Compound; Symmetry; Case; Theory; Surface energy σ [J/m^2]
perovskite YGaO₃; Pnma, #62; (100) face, 11.1 Å film; r2SCAN+D3(BJ)-ATM; 1.60